{"compound": "Ti(cyclo[CCHCHCHCH]) adsorbed on Si-terminated C49-TiSi2(021) (axes a < c < b)", "method": "rev-vdW-DF2", "smallest bond length between Ti of the adsorbate and Si of the surface [Å]": 2.43, "shortest adsorbate-surface Ti-Ti bond length [Å]": 2.92, "smallest bond length between C of the adsorbate and Si of the surface [Å]": 1.89, "length of the longest Ti-C bond within the adsorbed species [Å]": 2.37, "maximum C-C bond length within the adsorbate [Å]": 1.45}